First-principles data

rev-vdW-DF2 gives the reaction CH3CH2I* → C2H5* + I* on Ru(0001) precovered with 3.1 Me-amd per nm² (1.59 nm² cell, Me-amd: N,N'-dimethylacetamidinate) (remark: this method missed its lab check on clean surfaces' barriers; the clean surface's cell may differ in width) a transition-state energy relative to that on the clean surface, both referenced to the gas phase of 1.02 eV.